{"compound": "Mg₄FeO₅", "space_group": "I4/m", "method": "r2SCAN+U", "volume per atom [A^3/atom]": 9.5}
{"compound": "K₂B₂S₅", "space_group": "Pnma", "method": "hybrid DFT (HSE06)", "volume per atom [A^3/atom]": 27.0}